PbZnSSe (space group P3m1, #156), with the lattice vectors of PbCdSSe by DFT (LDA) => theoretical minimum direct energy gap 1.694 eV
ZrSiC$_{2}$ (space group P6$_{3}$mc, #186), (0001) in-plane biaxial strain of +3%, no out-of-plane cell relaxation by DFT (PBEsol) (remark: doubtful) => average ε$_{∞}$ 13.74, polarization-averaged long-wavelength refractive index 3.707
CuTe, sheet by DFT (PBE) => lowest ω$_{opt}$(Γ) (< 0 if imaginary) 66.46 cm^-1
VTi$_{3}$Si$_{8}$ (space group Pmm2, #25) by DFT (PBEsol) => mass per unit volume 4.263 g/cm^3, mean distance to the closest neighbouring atom 2.478 Å, lattice parameter along the a axis 3.485 Å, lattice constant b 3.556 Å, lattice parameter c 13.18 Å, average distance from the V site to its 10 nearest neighbors 2.593 Å
ordered Ta$_{0.5}$Nb$_{0.5}$Al$_{3}$ (space group Cmmm, #65), -1.5% (010) biaxial strain by DFT (PBEsol) => lattice parameter along the a axis 5.330 Å, lattice constant b 8.582 Å, lattice parameter c 5.329 Å, mass per unit volume 5.937 g/cm^3, mean distance to the closest neighbouring atom 2.664 Å, shortest bond length from Al to its first coordination sphere 2.663 Å
YLuO$_{3}$ (space group P3m1, #156) by PET-OMAD-S (machine-learned potential) => atomic volume 13 A^3/atom
carbon (space group R$\bar{3}$m, #166), initial space group R$\bar{3}$m, form 2 by rVV10 => mass per unit volume 2.195 g/cm^3, mean distance to the closest neighbouring atom 1.426 Å, lattice parameter along the a axis 2.470 Å, lattice parameter c 20.63 Å, closest interatomic contact involving carbon 1.426 Å [lab value: C (phase not stated): density 3.51 g/cm³]
Co3NiSi8 (space group Pmmm), +1.5% uniaxial strain along [100] by GFN1-xTB (tight binding) => atomic volume 14 A^3/atom
PbGeSSe (space group Pmn2$_{1}$, #31), +3% shear, axes [001] and [100] by DFT (PBEsol) => mean distance to the closest neighbouring atom 2.675 Å, shortest bond length from Pb to its first coordination sphere 2.818 Å, longest Pb bond length in the first coordination shell 3.149 Å
Ba$_{3}$LuV$_{4}$O$_{12}$ (space group R$\bar{3}$m, #166) by PBE+U => lattice parameter along the a axis 11.13 Å, lattice parameter c 6.944 Å
NbMo$_{3}$S$_{8}$ (space group Imm2, #44), +2.4% (010) biaxial strain by PBE+D3(BJ) (remark: doubtful) => density of states N(E) averaged over approximately E$_{F}$ ± 0.4 eV 0.233 states/eV per atom
NbVN$_{2}$ (space group P$\bar{6}$m2, #187) by DFT (PBEsol) => lattice parameter along the a axis 2.868 Å, lattice parameter c 5.300 Å, mass per unit volume 7.558 g/cm^3, mean distance to the closest neighbouring atom 2.101 Å
NbMoSe$_{4}$ (space group P$\bar{6}$m2, #187), (0001) in-plane biaxial strain of -3.6%, no out-of-plane cell relaxation by GFN1-xTB (tight binding) (remark: doubtful: it relaxed to a cell whose proportions differ from the given one's by over 8%) => density of states N(E) averaged over approximately E$_{F}$ ± 0.2 eV 0.791 states/eV per atom, energy relative to the unstrained structure 21.84 meV per atom, average of the two in-plane principal stresses (tension taken as positive) -5.564 GPa
Nb2SiC (space group P4/mmm), +1% biaxial strain in the (001) plane by MACE-MPA-0 (machine-learned potential) => energy relative to the unstrained structure 4.392 meV per atom, average of the two in-plane principal stresses (tension taken as positive) 4.905 GPa
NbMoTe$_{3}$ (space group P2$_{1}$/m, #11) by DFT (PBE) => average distance from the Te site to the atoms in its nearest-neighbour shell 2.834 Å
Zr2Mo5CrN8 (space group P2/m), +3.6% biaxial strain in the (001) plane by DFT (PBEsol) => lattice parameter along the a axis 5.133 Å, lattice constant b 2.984 Å, lattice parameter c 11.09 Å, mass per unit volume 8.072 g/cm^3, mean distance to the closest neighbouring atom 2.161 Å, shortest bond length from Zr to its first coordination sphere 2.256 Å
ordered Cd$_{0.5}$Zn$_{0.5}$Te (space group P$\bar{4}$m2, #115), -3% (001) biaxial strain by PW91 => hole effective mass (harmonic mean over directions) 0.151 m0, energy relative to the unstrained structure 9.546 meV per atom, average of the two in-plane principal stresses (tension taken as positive) -1.605 GPa
Pt$_{3}$NiAl$_{4}$ (space group R3, #146) by DFT (PBE) (remark: doubtful) => density of states N(E) averaged over approximately E$_{F}$ ± 0.2 eV 0.186 states/eV per atom
HfNbO4 (space group P-4m2) by DFT (PBEsol) => density of states N(E) averaged over approximately E$_{F}$ ± 0.2 eV 0.649 states/eV per atom, Voigt–Reuss–Hill shear modulus 70.70 GPa, E$_{Hill}$ 190.9 GPa, elastic stiffness coefficient c$_{11}$ 427.2 GPa, elastic stiffness coefficient c$_{12}$ 233.3 GPa, elastic stiffness coefficient c$_{13}$ 80.59 GPa
ScB$_{5}$P$_{6}$ (space group Amm2, #38) by r2SCAN+rVV10 (remark: doubtful: it relaxed to a cell whose proportions differ from the given one's by over 8%) => atomic volume 17 A^3/atom
ordered Hg$_{0.25}$Mg$_{0.75}$S$_{0.5}$Te$_{0.5}$ (space group P3m1, #156) by DFT (PBEsol) => atomic volume 28 A^3/atom
NbVC (space group P3m1, #156), +1.5% (11$\bar{2}$0) biaxial strain by vdW-DF-cx => density of states N(E) averaged over approximately E$_{F}$ ± 0.2 eV 0.539 states/eV per atom, energy relative to the unstrained structure 7.733 meV per atom, average of the two in-plane principal stresses (tension taken as positive) 6.690 GPa
CSi$_{7}$ (space group Pm, #6) by PET-OMat-S (machine-learned potential) => Voigt–Reuss–Hill shear modulus 64.03 GPa, E$_{Hill}$ 157.9 GPa
CdPbS$_{2}$ (space group P3m1, #156), with the lattice vectors of CdHgS$_{2}$ by r2SCAN+rVV10 => lowest ω$_{opt}$(Γ) (< 0 if imaginary) -38.72 cm^-1
Sn$_{3}$CO$_{8}$ (space group C2, #5) by DFT (r2SCAN) => electron band mass 0.34 m0
manganese monoselenide (space group Cmc2$_{1}$, #36) by MACE-MPA-0+D3(BJ) (machine-learned potential) (remark: doubtful) => Voigt–Reuss–Hill shear modulus 10.97 GPa, E$_{Hill}$ 30.29 GPa, Poisson's ratio (Hill) 0.381, polycrystalline P-wave velocity 3.605 km/s, transverse wave speed c$_{T}$ in a polycrystalline solid 1.581 km/s, Debye temperature from elastic constants 181.0 K [lab value: MnSe (cubic, Fm-3m): Debye temperature 360 K]
SnPtS$_{2}$Se$_{2}$, atomically thin sheet, in-plane uniaxial ε = +0.5%, ⊥ shortest lattice translation by DFT (PBEsol) => hole effective mass (harmonic mean over directions) 0.390 m0, energy relative to the unstrained structure 0.177 meV per atom, uniaxial membrane stress (negative in compression) 0.366 N/m
zinc zirconate (space group R3c, #161) by DFT (LDA) => theoretical minimum direct energy gap 3.794 eV
hcp zirconium by revTPSS => density of states N(E) averaged over approximately E$_{F}$ ± 0.2 eV 1.074 states/eV per atom, average band velocity magnitude at E$_{F}$ 3.293 10⁵ m/s, ΔE relative to P6/mmm 7.12 meV per atom
Sn$_{2}$Ge$_{5}$Pb (space group P3m1, #156) by MS2 => theoretical band gap E$_{g}$ 0.0 eV
Hf2ZrTiO8 (space group I-42m) by DFT (PBEsol) (remark: without LO-TO splitting) => top zone-centre optical mode 732 cm^-1
niobium diantimonide (space group C2/m, #12) by WC (remark: doubtful) => density of states N(E) averaged over approximately E$_{F}$ ± 0.2 eV 0.158 states/eV per atom